With r2SCAN, we obtain for Li4MnO3 (#44) a density of 2.83 g cm⁻³, an energy relative to competing phases of 39 meV/atom and an energy of cohesion of 4.19 eV atom⁻¹.
Calculations on Sb2C6AsF9 (#1) with r2SCAN+rVV10 yield a density of 3.76 g cm⁻³, an energy relative to competing phases of 25 meV/atom and an energy of cohesion of 5.09 eV atom⁻¹.
With r2SCAN, we obtain for Li2AgLuCl6 (C2) a density of 3.70 g cm⁻³ and an energy of cohesion of 3.79 eV atom⁻¹.
In the lab, CuCl (γ, zincblende, F-43m) shows a density of 4.14 g/cm³. With r2SCAN, we obtain for CuCl (F-43m) (no spin) a density of 1.60 g cm⁻³ and an energy of cohesion of 2.88 eV atom⁻¹.
Calculations on manganese(II) nitride (Mn3N2) (#194) with r2SCAN yield a density of 5.49 g cm⁻³, an energy relative to competing phases of 155 meV/atom, an energy of cohesion of 4.28 eV atom⁻¹ and a DOS at E_F of 0.18 per eV per atom.
Calculations on CuMo2Cl7 (#2) with r2SCAN+rVV10 yield a density of 3.87 g cm⁻³, an energy relative to competing phases of 22 meV/atom and an energy of cohesion of 3.65 eV atom⁻¹.
Calculations on LiLuTi2O6 (#146) with r2SCAN yield a density of 5.59 g cm⁻³, an energy relative to competing phases of 5 meV/atom and an energy of cohesion of 6.57 eV atom⁻¹.
Calculations on Ba3NbN3 (#176) with r2SCAN yield a density of 5.27 g cm⁻³, an energy relative to competing phases of 146 meV/atom and an energy of cohesion of 4.78 eV atom⁻¹.
With r2SCAN, we obtain for Sr4FeAlO8 (#123) a density of 5.18 g cm⁻³, an energy of cohesion of 5.46 eV atom⁻¹ and a DOS at E_F of 0.348 per eV per atom.
With PBE, we obtain for CsScTe2 (#194) a density of 4.93 g cm⁻³, an energy relative to competing phases of -38 meV/atom and an energy of cohesion of 3.66 eV atom⁻¹.
Calculations on YCo4P3 (#123) with PBE yield a density of 6.73 g cm⁻³, an energy of cohesion of 5.19 eV atom⁻¹ and a DOS at E_F of 0.66 per eV per atom.
Calculations on BaPd2As4 (#139) with r2SCAN yield a density of 6.51 g cm⁻³, an energy relative to competing phases of 115 meV/atom, an energy of cohesion of 3.67 eV atom⁻¹ and a DOS at E_F of 0.30 per eV per atom.
Calculations on Ba2CeO4 (#64) with r2SCAN yield a density of 5.98 g cm⁻³ and an energy of cohesion of 6.02 eV atom⁻¹.
Experiment gives LiMnO2 (Pmmn) a density of 4.2 g/cm³ (orthorhombic). With PBE, we obtain for orthorhombic lithium manganese(III) oxide a density of 4.14 g cm⁻³, an energy relative to competing phases of -14 meV/atom and an energy of cohesion of 4.80 eV atom⁻¹.
Calculations on Ca6N (P-3m1) with r2SCAN+rVV10 yield a density of 1.80 g cm⁻³, an energy relative to competing phases of 32 meV/atom, an energy of cohesion of 2.95 eV atom⁻¹ and a DOS at E_F of 0.52 per eV per atom.
Measurements on Na2MoO4 (cubic, H1_1 type, Fd-3m) find a density of 3.6 g/cm³. Calculations on sodium molybdate (Na2MoO4) (#70) with r2SCAN yield a density of 3.27 g cm⁻³, an energy relative to competing phases of 37 meV/atom and an energy of cohesion of 4.94 eV atom⁻¹.